DFT results

Compound & System & Functional & Remark & Work function φ [eV] \\
\hline
Cd$_{2}$SeTe & 2D slab & sX-LDA & doubtful: this k-mesh is coarse for a metal & 5.0 \\
WMoTe4 & sheet & r²SCAN & - & 4.7 \\
ReMo2WS8 & freestanding sheet, uniaxially strained by +2% along a shortest lattice vector & r2SCAN+rVV10 & - & 4.3 \\
ZrReS$_{4}$ (zirconium rhenium sulfide) & 2D slab, constrained to the MoReS$_{4}$ lattice & GGA-PBEsol & - & 5.7 \\